Computed values

## Rb2Cu2Si8O19 (P21/m)
r²SCAN+U results
shortest Si–O distance: 1.58 Å
shortest Cu–O distance: 1.90 Å
shortest Rb–O distance: 2.99 Å

## AuSnSb2 (Cmmm)
r²SCAN+rVV10 results
shortest Au–Sb distance: 2.79 Å
shortest Au–Sn distance: 2.95 Å

## monoclinic Mg8NiPt2 (C2/m, monoclinic)
r2SCAN results
shortest Mg–Ni distance: 2.62 Å
shortest Mg–Pt distance: 2.66 Å

## monoclinic MgAu7Ga2Bi2 (C2/m, monoclinic)
r2SCAN results
shortest Au–Ga distance: 2.50 Å
shortest Au–Bi distance: 2.89 Å
distance between nearest gold atoms: 2.91 Å
shortest Mg–Au distance: 2.91 Å

## tetragonal RaEu2PdO5 (P4/mbm, tetragonal)
r2SCAN results
shortest Pd–O distance: 2.00 Å
shortest Eu–O distance: 2.29 Å
shortest Ra–O distance: 2.97 Å

## cubic MnCu7 (Fm-3m, cubic)
r2SCAN results
distance between nearest copper atoms: 2.56 Å
shortest Mn–Cu distance: 2.56 Å

## trigonal Nb3Mn8Ga (P3m1, trigonal)
r2SCAN results
distance between nearest manganese atoms: 2.42 Å
distance between nearest niobium atoms: 2.82 Å
shortest Mn–Ga distance: 2.84 Å
shortest Nb–Mn distance: 2.87 Å

## hexagonal La3MnAl3Si2 (P-62m, hexagonal)
r2SCAN results
shortest Mn–Al distance: 2.79 Å
shortest Al–Si distance: 2.84 Å
shortest La–Mn distance: 2.97 Å

## Hf3MoFe8 (R3m)
r2SCAN results
distance between nearest iron atoms: 2.45 Å
shortest Hf–Fe distance: 2.82 Å
shortest Mo–Fe distance: 2.87 Å

## orthorhombic RbSbB2O6 (Pmn2_1, orthorhombic)
r2SCAN results
shortest B–O distance: 1.35 Å
shortest Sb–O distance: 1.92 Å
shortest Rb–O distance: 2.89 Å

## MgCu4Sn-type YMgNi4
r2SCAN results
distance between nearest nickel atoms: 2.43 Å
shortest Mg–Ni distance: 2.88 Å
shortest Y–Ni distance: 2.88 Å

## orthorhombic V12WGe3 (Pmmm, orthorhombic)
r2SCAN results
distance between nearest vanadium atoms: 2.32 Å
shortest V–Ge distance: 2.64 Å
shortest V–W distance: 2.65 Å